DFT results

formula	symmetry	system	method	calculated largest energy gap near the Fermi level [eV]	calculated energy gap between occupied and unoccupied states [eV]	net μ_spin per cell [μ_B]	max. atomic spin moment ms [μ_B]
ordered Ge1.5Si1.5N4	C2, #5	neutral Va_Si (site 1 of 2), cell size N_atoms = 28	HSE06	1.942	1.579	4	0.570